Computed values

## triclinic C14H12CoN8 [P-1]
r²SCAN+rVV10 results
width of the fully spin-polarized energy window below the VBM: 0.08 eV
CBM offset between the two spin channels: 0.47 eV

## orthorhombic B6La3Ru8 [Fmmm]
r²SCAN results
imaginary part of the dielectric constant due to interband transitions at 0.5 eV: 87
imaginary part of the dielectric constant due to interband transitions at 0.75 eV: 65
imaginary part of the dielectric constant due to interband transitions at 1 eV: 53
imaginary part of the dielectric constant due to interband transitions at 1.25 eV: 33
imaginary part of the dielectric constant due to interband transitions at 1.5 eV: 19
imaginary part of the dielectric constant due to interband transitions at 2 eV: 13

## rhombohedral MoNb4Se10 [R3m]
r²SCAN+rVV10 results
average Nb Bader charge: 1.52 e
average Mo Bader charge: 1.10 e
average Se Bader charge: -0.72 e

## monoclinic NpCl4 (neptunium(IV) chloride) [C2/m]
r²SCAN+rVV10 results
site-projected magnetic moment of Np: 2.81 Bohr magnetons

## tetragonal HfPdZr [I4mm]
r²SCAN results
unscreened Drude plasma frequency ħω_p: 4.53 eV
unscreened plasma energy (minimum over polarisation directions): 4.27 eV
lowest volume plasmon energy E_p: 12.86 eV
plasmonic quality factor −ε_1/ε_2 at 633 nm: 0.09
total solar absorptance of an opaque surface: 40 %
T_vis of a 10 nm film: 18 %

## CaCrO(PO4) [C2/c]
HSE06 results
computed smallest direct gap: 3.88 eV

## K3Lu(BO3)2 [Pnnm]
r²SCAN results
average K Bader charge: 0.84 e
average Lu Bader charge: 2.26 e
average B Bader charge: 2.39 e
average O Bader charge: -1.60 e

## monoclinic CoGa2GeO6 [C2/c]
r²SCAN+U results
E above hull: 35 meV atom⁻¹
D_calc: 5.78 g/cm^3

## monoclinic AgGe2LaS6 [C2/c]
r²SCAN results
cell volume per atom: 24.2 Å3/atom

## rhombohedral Cr2MgSe6Sn [R3]
r²SCAN results
E above hull: 82 meV atom⁻¹
atomization energy per atom: 3.48 eV/atom
D_calc: 5.40 g/cm^3
formation energy E_f calculated with spin–orbit coupling (SOC): -0.766 eV/atom

## tetragonal Ba4BrSe3 [I4/mmm]
r²SCAN+rVV10 results
spectral extent of optical hyperbolicity: 0.00 eV
mean imaginary part of the interband dielectric function from 800 to 2500 nm: 0.53

## monoclinic MnNi2S6 [C2/m]
r²SCAN+rVV10 results
zz component of the Ni electric-field-gradient tensor in its principal axis system: 0.76 ×10²¹ V/m²
Ni quadrupolar asymmetry parameter η_Q: 0.21
abs(C_Q) for Ni: 2.96 MHz
highest nuclear quadrupole resonance frequency of nickel: 1.49 MHz
zz component of the Mn electric-field-gradient tensor in its principal axis system: -1.01 ×10²¹ V/m²
Mn quadrupolar asymmetry parameter η_Q: 0.63